crystal & symmetry & case & theory & remark & magnetization M [μB per atom] \\
\hline
tetragonal Fe₄Hf₅Mn & P4/mmm, tetragonal & - & TM & - & 0.03 \\
tetragonal Ir₂SnU₂ & P4/mbm, tetragonal & (100)-oriented surface, thickness t = 11.4 Å & PBEsol+SOC & doubtful & 0.41 \\
hexagonal Mn₂Te₃ & P6₃/mcm, hexagonal & - & r2SCAN & - & 1.41 \\
hexagonal GeTaV & P6̄2m, hexagonal & - & r2SCAN & - & 0.42 \\
tetragonal Ca₄FeO₅ & I4/m, tetragonal & (001)-oriented surface, thickness t = 9.4 Å & PBEsol & - & 0.40 \\
cubic AlCoHfIr & F4̄3m, cubic & - & optB86b-vdW & - & 0.25 \\
rhombohedral Fe₂Sb₃ & R3̄c, rhombohedral & - & SCAN+rVV10 & - & 0.51 \\
trigonal Cl₆MnRbV & P312, trigonal & (112̄0)-oriented surface, thickness t = 9.5 Å & PBEsol & - & 0.78 \\
Ru2Ir3Co2 & C2/m & (100) surface, 8.7 Å film & r2SCAN+rVV10 & - & 0.54 \\
tetragonal Cl₄FIn₂V & P4/mmm, tetragonal & - & r2SCAN & - & 0.25 \\
CsCl-type AlGd & - & - & HSE06 & - & 3.56 \\
Ti6Co5Ni3Zn2 & Pm & - & PBEsol & - & 0.05 \\
tetragonal BaFeMnP₂ & I4̄m2, tetragonal & (100)-oriented surface, thickness t = 3.8 Å & r2SCAN+rVV10 & - & 1.31 \\
rutile O₂V & P4₂/mnm, tetragonal & - & HSE12s & - & 0.33 \\
Tl2MnSnBr6 & R-3 & - & MS0 & - & 0.50 \\
tetragonal Ba₃Cl₄EuH₄ & I4mm, tetragonal & - & LDA+U & - & 0.58 \\